Calculated properties

| Formula | Space group | System | Method | Calculated minimum direct band gap [eV] |
|---|---|---|---|---|
| BeCd3S4(100) surface | I-42m | 14.0 Å thick film | HSE | 1.663 |